First-principles data

Task: estimate the r2SCAN result for MnRhGe in Pnma, orthorhombic.
Answer: density of electronic states at εF 0.26 per eV per atom

Q: What does r2SCAN give for ZrV2Al5 in I4/mmm, tetragonal?
A: The d ln μ/d ln V of the magnetic moment μ is 13.9 and the bulk modulus is 102 GPa.

Task: estimate the r2SCAN+U result for Fe2VO3(PO4) in Cm, monoclinic.
Answer: hull distance 20 meV atom⁻¹ and ρ 3.97 g/cm3

Q: What does r2SCAN+rVV10 give for CsNaMg2Bi2 in P4mm, tetragonal?
A: The hole effective mass mh* in the (001) plane is 0.34 m0 and the hole eff. mass (c direction) is 4.2 m0.

Q: What does r2SCAN+U give for HgMn(SeO4)2 in C2/m?
A: The mean atomic volume is 15 Å3/atom.

Task: estimate the r2SCAN+rVV10 result for Ti2PTe2 in R-3m.
Answer: real part of the dielectric constant at a wavelength of 633 nm 7.8 and ε2 at 633 nm 18

Task: estimate the r2SCAN result for Pr5Si3 in I4/mcm, tetragonal (remark: 4f levels left out).
Answer: computed Eg 0.0 eV
In experiments on Pr5Si3 (I4/mcm), the band gap is 0 eV (metallic, no gap).

Task: estimate the r2SCAN+rVV10 result for LiSrGdTe3 in Cmcm, orthorhombic.
Answer: largest sphere-integrated spin magnetisation 7.03 μB and energy of the most stable non-altermagnetic spin configuration with respect to the most stable altermagnetic one -0.5 meV per magnetic atom

Task: estimate the r2SCAN result for Y3Ga5 in Cmcm, orthorhombic.
Answer: real part of the dielectric constant at a wavelength of 633 nm -0.41 and ε2 at 633 nm 16

Task: estimate the r2SCAN+U result for Ba4YCo3O12 in Cm, monoclinic.
Answer: K0 120 GPa

Task: estimate the r2SCAN result for Ca2Pd4Al3 in Cmce, orthorhombic.
Answer: bare plasma frequency ωpl 3.74 eV, Fermi velocity vF (rms) 4.98 ×10⁵ m/s, electrical resistivity times electron MFP 18.8 ×10⁻¹⁶ Ω m², min. plasma freq. 3.35 eV, max. plasma freq. 3.97 eV and resistivity × MFP along the best axis 16.4 ×10⁻¹⁶ Ω m²

Q: What does r2SCAN give for LaLuNi2Si4 in Amm2, orthorhombic?
A: The Lu 4f PDOS per atom integrated over occupied states is 14, the mean energy of the filled lutetium 4f states measured from the Fermi level is -5.05 eV, the Ni 3d PDOS per atom integrated over occupied states is 8.9, the mean energy of the filled nickel 3d states measured from the Fermi level is -2.59 eV, the Si 3p PDOS per atom integrated over occupied states is 2.9 and the mean energy of the filled silicon 3p states measured from the Fermi level is -3.71 eV.

Task: estimate the r2SCAN result for TaNbCrFe in F-43m, cubic.
Answer: Fe 3d PDOS per atom integrated over occupied states 6.8 and mean energy of the filled iron 3d states measured from the Fermi level -2.10 eV

Task: estimate the r2SCAN result for Sc2Pt4InSi in Amm2, orthorhombic.
Answer: mean atomic volume 17 Å3/atom

Q: What does r2SCAN give for β-NaFeO2-type lithium indium sulfide?
A: The elastic tensor component C44 is 16.7 GPa, the elastic tensor component C55 is 15.0 GPa and the elastic tensor component C66 is 18.0 GPa.

Task: estimate the r2SCAN+rVV10 result for Tl2GeCl2F4 in C2/m.
Answer: E(VB) − E(VB−1) 0.34 eV